Computed values

According to HSE06+D3(BJ), a neutral Te-on-S antisite in Hf3S2Se2Te2 (C2) (27-atom cell, from the pure elements) (remark: doubtful: it includes the strain energy of another functional's geometry) has a formation enthalpy of 1.26 eV.
At the SevenNet-0 (machine-learned potential) level, a neutral zinc monovacancy in Pd6ZnBi (P4/mmm) (32 atoms per supercell, pure elements as reference) shows a formation enthalpy of 2.58 eV.
At the PET-OMat-S (machine-learned potential) level, a neutral germanium monovacancy (next to 1 C) in Ge4Si3C3 (Cm) (30 atoms per supercell, pure elements as reference) (remark: doubtful: the cell's symmetry or starting geometry may have kept it from a lower structure) shows a formation enthalpy of 0.32 eV.
According to LAK, a neutral He interstitial in NiB (Cmcm) (24-atom cell, B-rich) (remark: doubtful: it includes the strain energy of another functional's geometry) has a formation enthalpy of 6.21 eV.
According to PET-OMat-S (machine-learned potential), a neutral hydrogen monovacancy (6-fold site) in Rb3PtH5 (P4/mbm) (36 atoms per supercell, pure elements as reference) has a formation enthalpy of 0.49 eV.
At the AM05 level, a neutral tellurium monovacancy in CsLaTe2 (R-3m) (28 atoms per supercell, pure elements as reference) (remark: doubtful: it includes the strain energy of another functional's geometry) shows a formation enthalpy of 3.84 eV.
At the DFT-r2SCAN level, a neutral native niobium interstitial in VNbMo2O10 (P4mm) (28 atoms per supercell, pure elements as reference) shows a formation enthalpy of -0.71 eV.
At the PET-OMat-S (machine-learned potential) level, neutral antisite tellurium on the tin sublattice (next to 5 Se and 1 Te) in Sn3Ge3Se5Te (P1) (36 atoms per supercell, pure elements as reference) shows a formation enthalpy of 1.47 eV.
According to MACE-MPA-0 (machine-learned potential), neutral antisite aluminum on the indium sublattice (site 2 of 3) in ordered In0.375Ga0.5Al0.125Sb (Cm) (48 atoms per supercell, pure elements as reference) has a formation enthalpy of -0.20 eV.
At the DFT-r2SCAN level, a neutral nitrogen monovacancy (2-fold site) in BaN3Cl (P21/m) (30 atoms per supercell, pure elements as reference) shows a formation enthalpy of 0.72 eV.
At the DFT (LDA) level, a neutral aluminum monovacancy in CdAl2Te4 (P-42m) (28 atoms per supercell, pure elements as reference) (remark: doubtful: it includes the strain energy of another functional's geometry) shows a formation enthalpy of 2.76 eV.
At the DFT-HSE06 level, a neutral native aluminum interstitial in ordered Ga0.8Al0.2As0.6Sb0.4 (Cm) (30 atoms per supercell, pure elements as reference) (remark: doubtful: it includes the strain energy of another functional's geometry) shows a formation enthalpy of 3.02 eV.
According to rev-vdW-DF2, a neutral F interstitial in Mg3Zn4S7 (Cm) (42-atom cell, from the pure elements) (remark: doubtful: it includes the strain energy of another functional's geometry) has a formation enthalpy of -2.31 eV.
At the WC level, neutral antisite copper on the palladium sublattice (12-fold site) in Pd5CuAs (P4/mmm) (28 atoms per supercell, pure elements as reference) (remark: doubtful: it includes the strain energy of another functional's geometry) shows a formation enthalpy of 0.05 eV.
According to MACE-MPA-0 (machine-learned potential), a neutral native nitrogen interstitial in Ti2In2N (R-3m) (35 atoms per supercell, pure elements as reference) has a formation enthalpy of 0.11 eV.
At the DFT-PBEsol level, a neutral interstitial hydrogen atom in Cu2Cr3AsS8 (R-3m) (28 atoms per supercell, pure elements as reference) shows a formation enthalpy of 0.55 eV.
According to SevenNet-l3i5 (machine-learned potential), neutral antisite nickel on the platinum sublattice in FeCoPtNi (I-4m2) (32 atoms per supercell, pure elements as reference) has a formation enthalpy of 0.19 eV.
At the MS0 level, neutral antisite silver on the aluminum sublattice (site 1 of 3) in YAg7Al5 (C2) (26 atoms per supercell, pure elements as reference) (remark: doubtful: it includes the strain energy of another functional's geometry) shows a formation enthalpy of -0.12 eV.
According to DFT (LDA), a neutral selenium monovacancy (site 1 of 3) in CaSn4Se5 (Immm) (30 atoms per supercell, pure elements as reference) has a formation enthalpy of 2.79 eV.
At the DFT-r2SCAN level, a neutral tungsten monovacancy in Ta5W2 (R-3m) (28-atom simulation cell, W-rich chemical potentials) shows a formation enthalpy of 3.32 eV.
At the r2SCAN+SOC level, neutral antisite hafnium on the tantalum sublattice in HfTa2Nb3N6 (P-6m2) (48 atoms per supercell, pure elements as reference) (remark: doubtful: it includes the strain energy of another functional's geometry) shows a formation enthalpy of -1.05 eV.
According to DFT-r2SCAN, a neutral Pt vacancy (site 2 of 3) in Ba2Pt5Ga4 (Fmmm) (33-atom cell, from the pure elements) has a formation enthalpy of 1.63 eV.
At the r2SCAN+SOC level, a neutral native lanthanum interstitial in La3Pt4Zn4 (C2/m) (33 atoms per supercell, pure elements as reference) (remark: doubtful: it includes the strain energy of another functional's geometry) shows a formation enthalpy of 1.51 eV.
According to PET-OMAD-S (machine-learned potential), neutral antisite indium on the silver sublattice in YScAgIn (F-43m) (32 atoms per supercell, pure elements as reference) has a formation enthalpy of -0.33 eV.
According to DFT-HSE06, a neutral interstitial lithium atom in KTO (R-3) (40 atoms per supercell, pure elements as reference) (remark: doubtful: it includes the strain energy of another functional's geometry) has a formation enthalpy of 1.22 eV.
At the WC level, neutral antisite germanium on the tin sublattice in ordered Sn0.25Ge0.75Te (R3m) (32 atoms per supercell, pure elements as reference) (remark: doubtful: it includes the strain energy of another functional's geometry) shows a formation enthalpy of 0.32 eV.
At the DFT-HSE06 level, neutral antisite arsenic on the selenium sublattice in a sheet of Te2As2Se (60 atoms per supercell, pure elements as reference) (remark: doubtful: it includes the strain energy of another functional's geometry) shows a formation enthalpy of 1.26 eV.
According to r2SCAN+SOC, a neutral antimony monovacancy (site 7 of 8) in ordered In0.5Ga0.25Al0.25Sb (Pm) (32 atoms per supercell, pure elements as reference) (remark: doubtful: it includes the strain energy of another functional's geometry) has a formation enthalpy of 2.39 eV.
At the DFT-r2SCAN level, a neutral In-on-Te antisite in In2TeS (Pmn21) (32-atom cell, from the pure elements) (remark: doubtful: it includes the strain energy of another functional's geometry) shows a formation enthalpy of 2.21 eV.
At the DFT-r2SCAN level, a neutral Ga vacancy in NbRhCoGa (I-4m2) (32-atom cell, from the pure elements) shows a formation enthalpy of 2.17 eV.
At the r2SCAN+D3(BJ) level, a neutral Zr vacancy in ZrVRh6 (P4/mmm) (32-atom cell, from the pure elements) shows a formation enthalpy of 5.62 eV.
At the DFT-HSE06 level, neutral antisite antimony on the yttrium sublattice in YNi4Sb2 (P42/mnm) (28 atoms per supercell, pure elements as reference) (remark: doubtful: it includes the strain energy of another functional's geometry) shows a formation enthalpy of 4.24 eV.